First-principles data

Within DD-RSH-CAM, Pb_B in zinc-blende boron nitride is found to have a distance from the Pb atom to its nearest neighbour, N (charge +1) of 1.92 Å, a displacement of the Pb atom from the lattice site (charge +1) of 0.01 Å, a distance from the Pb atom to its nearest neighbour, N (charge 0) of 1.98 Å and a displacement of the Pb atom from the lattice site (charge 0) of 0.00 Å.